Calculated properties

formula, space group, method, result
SnGaY2Ge, "Pmmn, No. 59", r²SCAN, average Y Bader charge 1.58 e; average Ga Bader charge -1.07 e; average Sn Bader charge -0.67 e; average Ge Bader charge -1.42 e
Fe2MgBr8, "C2/m, No. 12", r2SCAN+U+rVV10, m_e* 14.00 m0
Zn2Au2Ba3, "Immm, No. 71", r²SCAN, "colour parameter L* 83; colour parameter a* 1; color parameter b* 4; CIE 1976 a,b chroma 4"
Tl5AtF8, "I-4, No. 82", HSE06, calculated smallest direct gap 3.65 eV; calculated electronic band gap E_g with SOC included 3.18 eV; calculated smallest same-k valence-to-conduction gap with SOC 3.30 eV
NpBa2Cs3S6, "C2/m, No. 12", r2SCAN+rVV10, energy separation to the next valence band of the same spin 0.21 eV
Na5UTe5, C2/m, r2SCAN+rVV10, effective hole mass along a direction tilted 13° from the c axis 1.0 m0; hole eff. mass (b direction) 3.1 m0; m_h* (13° from a*) 3.3 m0
Sn2InPtBa, "Imm2, No. 44", r²SCAN, worst-axis ρ_0λ 24.6 ×10⁻¹⁶ Ω m²
MgSr3Sb2O9, "P-3m1, No. 164", r²SCAN, average Sr Bader charge 1.64 e; average Mg Bader charge 1.77 e; average Sb Bader charge 3.09 e; average O Bader charge -1.43 e